An O atom (bonded to 4 Zn; 3.16 Å from the defect) at an O vacancy holding one H (charge +1; as H on metal; the missing O was bonded to 5 Zn; nearest metals Zn at 2.1 Å, Zn at 2.1 Å, Zn at 2.4 Å, Zn at 2.4 Å and Zn at 2.8 Å) in amorphous Ga-Zn oxide (Ga:Zn = 1:5) was studied in LAK on r2SCAN geometries (remark: such values missed their lab check; a learned potential made the glass), where its NQCC C_Q for ¹⁷O equals -1.45 MHz.